Within HSE06@PBE, B4AlAs5 in Imm2 is found to have a computed band-gap energy of 1.22 eV.
The (11-20) facet of rhombohedral AsGaInSb in R3m, #160 (4.3 Å thick film) was studied in LDA, where its valence band maximum below the vacuum level equals 5.22 eV.